First-principles data

Formula; Case; Method; Remark; Reaction energy (from the separated reactants to the separated products) [eV]
hydroxylated monoclinic ZrO2(-111), with 4.5 bridging OH per nm²; "reaction [C6H5N]H* + MoO2Cl2 → [C6H5N]MoO2Cl* + HCl at a full inhibitor layer of aniline (bound by aniline + OH* → C6H6N* + H2O; 2.3 per nm²), less one molecule per cell,, 1.33 nm² cell"; optB88-vdW//r²SCAN+rVV10; not checked against measurements; -1.61